Q: What does r²SCAN give for tetragonal calcium iodide in P42/mnm, #136?
A: The energy of formation is -1.8 eV per atom.
Measurements on CaI2 (P-3m1) find a formation enthalpy of -533.5 kJ/mol (single crystal, 298 K).

Q: What does HSE06 give for orthorhombic CuTeCl in Ibca, #73?
A: The calculated band gap is 1.2 eV.
Experiment gives CuTeCl (I41/amd) an optical gap of 1.4 eV (single crystal, 298 K, spectral reflectance).

Q: What does r2SCAN+rVV10 give for tetragonal AgInAsO5 in I4/mmm, #139 (remark: the magnetic order is undecided)?
A: The net moment is 0.1 μB per atom.

Task: estimate the r2SCAN+rVV10 result for Cs3(AsF6)F in P4/mbm.
Answer: density 4.63 g/cm³, energy above competing phases 64 meV/atom and cohesive energy 3.77 eV/atom

Task: estimate the r²SCAN result for Fe5PdSb4 in Cm.
Answer: shear modulus 25 GPa and Young's modulus 67 GPa

Task: estimate the r²SCAN result for orthorhombic Nb3Cr2In in Pmma, #51.
Answer: calculated band gap 0.0 eV

Q: What does r2SCAN+U give for Cr3WO6 in R3?
A: The net moment is 0.0 μB per atom.

Q: What does r²SCAN give for Ti4Ta7Mn in P4/mmm?
A: The density is 11.96 g/cm³, the energy above competing phases is 44 meV/atom, the cohesive energy is 6.45 eV/atom and the states at Fermi level is 1.23 per eV per atom.

Task: estimate the r²SCAN result for tetragonal Na2MgMn2P2F2 in I4/mmm, #139.
Answer: largest atomic moment 3.70 μB, magnetisation 0.00 T and lead of parallel spins over the best other order -581 meV per magnetic atom

Task: estimate the r²SCAN result for CsCl-type CsI in Pm-3m.
Answer: energy of formation -1.8 eV per atom
Experiment gives CsI (Pm-3m) a formation enthalpy of -347 kJ/mol (CsCl type).

Task: estimate the HSE06 result for orthorhombic zinc oxide in Cmmm, #65.
Answer: calculated least direct gap 2.32 eV
In experiments on ZnO (wurtzite, P63mc), the band gap is 3.37 eV.

Q: What does r2SCAN+rVV10 give for BaCaAu2As2 in Pnnm?
A: The net moment is 0.0 μB per atom.